crystal, symmetry, functional, atomic volume [Å³ per atom]
Gd2WO6, P212121, r2SCAN, 13.4
ordered Mg0.5Zn0.5AlAsTe, Pmc21, r2SCAN, 26.6
LaTaOF6, P21, r2SCAN, 16.6
CuSO3F, Pbca, HSE06+D3, 14.5
Hf3Zn3N, Fd-3m, r2SCAN, 15.2
PtBr2F2, Pmna, rev-vdW-DF2, 18.9
In2HfO5, Cmcm, r2SCAN, 14.3
Rb5CuPu6Cl36, R3, r2SCAN+U, 33.8